Computed values

| Compound | Space group | Theory | Lattice parameter a [Å] | Unit cell dimension b [Å] | c-axis length [Å] | Theoretical density [g cm⁻³] | Average nearest-neighbor distance ⟨dNN⟩ [Å] | Shortest Pd nearest-neighbour distance [Å] |
|---|---|---|---|---|---|---|---|---|
| ordered PdGe₀.₅Si₀.₅ | Pmc2₁, orthorhombic | PBEsol | 3.513 | 6.158 | 5.623 | 8.560 | 2.453 | 2.420 |